CuIn [P6/mmm], (10-11) surface, ending in 2 Cu over In by DFT-r2SCAN => work function 4.2 eV
pyrite-type SiAs2 [Pa-3], (201) surface, ending in As over As by DFT-r2SCAN => work function 4.4 eV
rhombohedral In2Li3 [R-3m], (01-12) slab, outermost layer Li, subsurface In by DFT-r2SCAN => work function 3.4 eV
hexagonal RuCo3 [P-6m2], (10-11) slab, outermost layer Co, subsurface Co and Ru by DFT-r2SCAN => work function 4.8 eV
orthorhombic In4Pd5Ba2 [Fmmm], (001) slab, outermost layer Ba, subsurface 2 In by DFT-r2SCAN => work function 3.5 eV
TiGeSi [Cmcm], (001) surface, ending in half a plane of TiGeSi over TiGeSi by DFT-r2SCAN => work function 4.6 eV
Heusler VFe2Si, (100) slab, outermost layer half a plane of VSi, subsurface 2 Fe by DFT-r2SCAN => work function 4.1 eV
tetragonal Ru2CaGe2 [I4/mmm], (001) slab, outermost layer half a plane of Ca, subsurface Ge by DFT-r2SCAN => work function 2.5 eV
tetragonal Zn12Sc [I4/mmm], (101) slab, outermost layer half a plane of Zn, subsurface ScZn4 by DFT-r2SCAN => work function 4.2 eV
tetragonal Pd5MnS [P4/mmm], (100) slab, outermost layer Pd3S, subsurface MnPd2 by DFT-r2SCAN => work function 4.8 eV
cubic Rh3La4 [I-43d], (211) slab, outermost layer La, subsurface La and Rh by DFT-r2SCAN => work function 2.3 eV
DyRhIn5 [P4/mmm], (112) surface, ending in 2 In over DyRhIn by DFT-r2SCAN => work function 4.2 eV
monoclinic Sn2CoFe [P2/m], (001) slab, outermost layer half a plane of CoSn, subsurface Sn and 2 Fe by DFT-r2SCAN => work function 4.3 eV
Zr5C4N [R-3m], (0001) surface, ending in half a plane of N over Zr by DFT-r2SCAN => work function 4.7 eV
cubic Pd4LaSr [F-43m], (100) slab, outermost layer half a plane of La, subsurface 2 Pd by DFT-r2SCAN => work function 2.9 eV
cubic AlZr3 [Pm-3m], (111) slab, outermost layer AlZr3, subsurface AlZr3 by DFT-r2SCAN => work function 4.1 eV
Mg4PdAu3 [R-3m], (0001) surface, ending in half a plane of Au over Mg, Au and Mg by DFT-r2SCAN => work function 3.9 eV
tetragonal Al8Au4CaSi [P4mm], (001) slab, outermost layer Ca, subsurface Si by DFT-r2SCAN => work function 2.0 eV
CoIr3 [C2/m], (001) surface, ending in half a plane of Co over Ir by DFT-r2SCAN => work function 4.8 eV
tetragonal AlZnBa6 [I4/mmm], (101) slab, outermost layer Ba, subsurface Al by DFT-r2SCAN => work function 2.4 eV
cubic PdTi6Sb [Pm-3], (111) slab, outermost layer Sb, subsurface 3 Ti by DFT-r2SCAN => work function 3.6 eV
Ba3Au2 [R-3], (0001) surface, ending in Ba over 3 Ba by DFT-r2SCAN => work function 2.4 eV
FeIr4 [I4/m], (110) surface, ending in Fe over Ir by DFT-r2SCAN => work function 4.3 eV
cubic NiCo7Si16 [Fm-3m], (110) slab, outermost layer Co4Si8, subsurface Co3NiSi8 by DFT-r2SCAN => work function 5.0 eV